## alpha-Ga4GeO8 (space group C2/m)
r2SCAN+rVV10 results
electron DOS mass: 0.29 m₀
m*_DOS,h: 7.04 m₀
minimum interband spacing to the next-higher band over near-edge electron states: 2.68 eV
electron effective mass in the lightest direction: 0.27 m₀
maximum directional electron effective mass: 0.32 m₀
energy separation between the CBM and the opposite-spin conduction band edge: 0.00 eV

## (01-18)-oriented Nb2Ti2C3N surface (space group R-3m)
the study of adsorption in HSE06+D4 (starting from r2SCAN's structures) results
HSE06+D4 adsorption energy of chlorine: -1.31 eV

## Ba5As3 (space group P63/mcm)
r2SCAN meta-GGA results
calculated minimum direct band gap: 0.53 eV

## C15 Bi2Cs
r2SCAN+rVV10 results
compression modulus: 32 GPa

## Mn2Fe(CN)6 (space group P-31m), interstitial Ca
r2SCAN meta-GGA results
remark: with one Mn atom pushed out of its site, with the framework broken
binding energy of a single interstitial Ca atom: 1.14 eV

## (001)-oriented GaReGe surface (space group P4/nmm)
r2SCAN meta-GGA results
surface energy γ: 1.70 J m⁻²

## InSbSe (space group Pbam)
HSE06 with spin-orbit coupling results
calculated electronic band gap: 1.05 eV

## (110)-oriented LaRbS4 surface (space group P4/nbm)
r2SCAN+rVV10 results
surface energy γ: 0.45 J m⁻²

## chalcopyrite ZnGeP2 (space group I-42d)
HSE06 hybrid DFT results
magnetic moment: 0.00 μB/atom

## diamond-cubic Ge (space group Fd-3m), Fe_i
the study of a defect (r2SCAN, against HSE06's band edges) results
defect formation energy at mid-gap under the most favorable growth conditions: 2.65 eV
interstitial formation energy at mid-gap (elemental reference): 2.55 eV

## Ru2MgSi (space group Fm-3m)
r2SCAN meta-GGA results
D_calc: 8.03 g/cm^3
E_hull (compound itself excluded from the hull): 70 meV per atom
cohesion energy: 5.10 eV atom⁻¹
DOS(EF): 0.80 per eV per atom

## GeSiS4 (space group I-4)
r2SCAN meta-GGA results
donor level depth EC − ED (hydrogenic model): 295.2 meV
orbit radius of a donor electron in the hydrogenic model: 3.3 Å
shallow-acceptor binding energy (hydrogenic effective-mass model): 364.9 meV
effective acceptor Bohr radius aA: 2.7 Å
static dielectric constant for point-charge screening: 7.6

## Zn2SiO4-II, Va_Zn^{0}
r2SCAN meta-GGA results
change in net spin moment caused by a single vacancy: 2 μB

## CrNi15Sb4 (space group P4/mmm)
r2SCAN meta-GGA results
formation energy: -0.06 eV atom⁻¹

## VNb2C2 (space group C2/m)
DFT (PBEsol) results
formation energy: -0.58 eV atom⁻¹

## Hf3Co8Ga (space group R3m)
r2SCAN meta-GGA results
rigidity modulus: 57 GPa
E: 154 GPa